First-principles data

## hexagonal carborundum [P6_3mc], interstitial N at the C core of the basal 90° Shockley partial, 4H polytype, Burgers vector 1/3⟨1-100⟩, line along ⟨11-20⟩, glide plane (0001), core structure: glide set, with the single-period reconstruction, one defect per 12.3 Å of line
r2SCAN results
remark: not checked against measurements
ε(+1/0) − E_VBM,bulk at the core: 1.53 eV
(+3/+1) transition level above the bulk valence band maximum for the defect in bulk material: 0.36 eV
(+1/0) transition level above the bulk valence band maximum for the defect in bulk material: 0.58 eV
(0/-1) transition level above the bulk valence band maximum for the defect in bulk material: 1.67 eV

## cubic gallium(III) arsenide [F-43m], interstitial Li at the perfect screw dislocation, Burgers vector 1/2⟨110⟩, line along ⟨110⟩, core structure: glide set, reconstructed with a double period, one defect per 16.0 Å of line
r2SCAN results
remark: not checked against measurements
ε(+1/0) − E_VBM,bulk at the core: 0.32 eV
ε(0/-1) − E_VBM,bulk at the core: 0.58 eV